Calculated properties

EuCuP (P63/mmc) / r2SCAN / states at the Fermi level 0.42 per eV per atom